| Crystal | Method | Remark | Result |
|---|---|---|---|
| amorphous Si0.55Ca0.28Zr0.17O1.72 | r²SCAN with HSE06's shift | a learned potential made the glass | theoretical Tauc gap 5.88 eV; refractive index at 633 nm 1.685 |
| amorphous Si92B8 oxynitride with 60% N | r²SCAN with HSE06's shift | a learned potential made the glass | theoretical Tauc gap 4.66 eV; refractive index at 633 nm 1.835 |
| amorphous Ge0.8Hf0.2O2 | r²SCAN+rVV10 | a learned potential made the glass | density 4.712 g/cm³; Young's modulus 59.4 GPa; mean coordination of the cations 4.45; mean bond length 1.837 Å; formation energy -2.10 eV/atom |
| amorphous Ge0.14As0.11Sb0.05Se0.7 | r²SCAN with HSE06's shift | a learned potential made the glass | refractive index at 1550 nm 2.655 |
| amorphous Ge0.23Sb0.39Se0.38 | r²SCAN+rVV10 | a learned potential made the glass | density 5.337 g/cm³; Young's modulus 29.9 GPa; mean coordination 2.90; mean bond length 2.634 Å; formation energy -0.0542 eV/atom |
| amorphous Al51Si25Zr24 oxide | r²SCAN+rVV10 | a learned potential made the glass | density 3.525 g/cm³; Young's modulus 118 GPa; mean coordination of the cations 4.81; mean bond length 1.868 Å; formation energy -3.23 eV/atom |
| amorphous Si0.59Sr0.23Al0.18O1.68 | r²SCAN with HSE06's shift | a learned potential made the glass | theoretical Tauc gap 6.51 eV; refractive index at 633 nm 1.557 |
| amorphous Ge0.5Te0.15S0.35 | r²SCAN+rVV10 | a learned potential made the glass | density 4.333 g/cm³; Young's modulus 33.8 GPa; mean coordination 2.97; mean bond length 2.479 Å; formation energy -0.100 eV/atom |
| amorphous Al0.61Ta0.2La0.19O1.7 | r²SCAN | a learned potential made the glass | static dielectric constant 13.1 |
| amorphous Ge0.31Se0.69 | r²SCAN+rVV10 | a learned potential made the glass | density 4.140 g/cm³; Young's modulus 15.5 GPa; mean coordination 2.62; mean bond length 2.378 Å; formation energy -0.183 eV/atom |
| amorphous SiBaAlOxNy (Si:Ba:Al = 56:31:13, O:N = 86:14) | r²SCAN+rVV10 | a learned potential made the glass | density 3.737 g/cm³; Young's modulus 69.4 GPa; mean coordination of the cations 5.18; mean bond length 2.220 Å; formation energy -2.87 eV/atom |
| amorphous In0.61Ga0.32Zn0.07O1.47 | r²SCAN | a learned potential made the glass | static dielectric constant 14.3 |